* Al$_{3}$Sc in Pm-3m, cubic, random distribution of scandium vacancies, 12.0 defects per 100 lattice sites, i.e. 48% of the Sc sublattice, static lattice, directionally averaged: LDA + Kubo-Greenwood on PBEsol geometries (remark: not checked against measurements) residual resistivity 71.8 μΩ cm, residual resistivity per defect concentration 6.0 μΩ cm per % of sites
* NiSi2 in Fm-3m, randomly placed Si vacancies, 2.9 per 100 lattice sites, or 4% of the Si sites, atoms at rest, averaged over directions: r2SCAN + Kubo-Greenwood on PBEsol geometries (remark: not checked against measurements) residual resistivity 39.4 μΩ cm, residual resistivity per defect concentration 14 μΩ cm per % of sites
* Al in Fm-3m, randomly placed interstitial H atoms, 5.8 per 100 lattice sites, atoms at rest, averaged over directions: LDA + Kubo-Greenwood on PBEsol geometries (remark: not checked against measurements) residual resistivity 4.1 μΩ cm, residual resistivity per defect concentration 0.71 μΩ cm per % of sites
* NiSi in Pnma, orthorhombic, random distribution of silicon vacancies, 3.1 defects per 100 lattice sites, i.e. 6% of the Si sublattice, static lattice, directionally averaged: PBEsol + Kubo-Greenwood (remark: not checked against measurements; a cell changed shape, which a film might not allow) residual resistivity 35.9 μΩ cm, residual resistivity per defect concentration 11 μΩ cm per % of sites
* HfN in Fm-3m, cubic, randomly distributed O_N substitutional defects, 5.8 defects per 100 lattice sites, i.e. 12% of the N sublattice, static lattice, directionally averaged: PBEsol + Kubo-Greenwood (remark: not checked against measurements) residual resistivity 12.7 μΩ cm, residual resistivity per defect concentration 2.2 μΩ cm per % of sites
* Al$_{3}$Zr in Pm-3m, cubic, site-exchange disorder, long-range order parameter S = 0.74, with 1 fully ordered and 0 fully disordered, static lattice, directionally averaged: LDA + Kubo-Greenwood on PBEsol geometries (remark: not checked against measurements) residual resistivity 108 μΩ cm
* TaC in Fm-3m, cubic, randomly distributed Ru_Ta substitutional defects, 2.9 defects per 100 lattice sites, i.e. 6% of the Ta sublattice, static lattice, directionally averaged: PBEsol + Kubo-Greenwood (remark: not checked against measurements) residual resistivity 48.7 μΩ cm, residual resistivity per defect concentration 17 μΩ cm per % of sites
* Ru in P6$_{3}$/mmc, hexagonal, randomly distributed H interstitials, 12.0 defects per 100 lattice sites, static lattice, directionally averaged: r2SCAN + Kubo-Greenwood on PBEsol geometries (remark: not checked against measurements) residual resistivity 3.4 μΩ cm, residual resistivity per defect concentration 0.28 μΩ cm per % of sites
* Ni$_{2}$Si in Pnma, orthorhombic, randomly distributed Si_Ni substitutional defects, 3.1 defects per 100 lattice sites, i.e. 5% of the Ni sublattice, static lattice, directionally averaged: PBEsol + Kubo-Greenwood (remark: not checked against measurements) residual resistivity 43.4 μΩ cm, residual resistivity per defect concentration 14 μΩ cm per % of sites
* Ta2N in P-3m1, randomly placed S atoms on N sites, 3.0 per 100 lattice sites, or 9% of the N sites, atoms at rest, averaged over directions: PBEsol + Kubo-Greenwood (remark: not checked against measurements) residual resistivity 22.8 μΩ cm, residual resistivity per defect concentration 7.5 μΩ cm per % of sites
* TaSi$_{2}$ in P6$_{2}$22, hexagonal, random distribution of silicon vacancies, 3.2 defects per 100 lattice sites, i.e. 5% of the Si sublattice, static lattice, directionally averaged: r2SCAN + Kubo-Greenwood on PBEsol geometries (remark: not checked against measurements) residual resistivity 107 μΩ cm, residual resistivity per defect concentration 34 μΩ cm per % of sites
* CoSi$_{2}$ in Fm-3m, cubic, randomly distributed B_Si substitutional defects, 12.1 defects per 100 lattice sites, i.e. 18% of the Si sublattice, static lattice, directionally averaged: PBEsol + Kubo-Greenwood (remark: not checked against measurements; many defects may have changed form on relaxing) residual resistivity 218 μΩ cm, residual resistivity per defect concentration 18 μΩ cm per % of sites
* Ta in Im-3m, cubic, randomly distributed N interstitials, 6.0 defects per 100 lattice sites, static lattice, directionally averaged: r2SCAN + Kubo-Greenwood on PBEsol geometries (remark: not checked against measurements) residual resistivity 29.1 μΩ cm, residual resistivity per defect concentration 4.9 μΩ cm per % of sites
* WSi$_{2}$ in I4/mmm, tetragonal, randomly distributed B_Si substitutional defects, 3.2 defects per 100 lattice sites, i.e. 5% of the Si sublattice, static lattice, directionally averaged: LDA + Kubo-Greenwood on PBEsol geometries (remark: not checked against measurements; the extrapolation to zero broadening is over 20% unsure; the host has few or slow carriers, so it may be off severalfold) residual resistivity 8.6 μΩ cm, residual resistivity per defect concentration 2.7 μΩ cm per % of sites
* ZrAl in Cmcm, orthorhombic, randomly distributed Zr_Al substitutional defects, 6.2 defects per 100 lattice sites, i.e. 12% of the Al sublattice, static lattice, directionally averaged: r2SCAN + Kubo-Greenwood on PBEsol geometries (remark: not checked against measurements) residual resistivity 135 μΩ cm, residual resistivity per defect concentration 22 μΩ cm per % of sites
* CuAl in C2/m, randomly placed Al vacancies, 12.0 per 100 lattice sites, or 24% of the Al sites, atoms at rest, averaged over directions: LDA + Kubo-Greenwood on PBEsol geometries (remark: not checked against measurements; the lattice partly rebuilt itself on relaxing; a cell changed shape, which a film might not allow; not fully relaxed) residual resistivity 46.5 μΩ cm, residual resistivity per defect concentration 3.9 μΩ cm per % of sites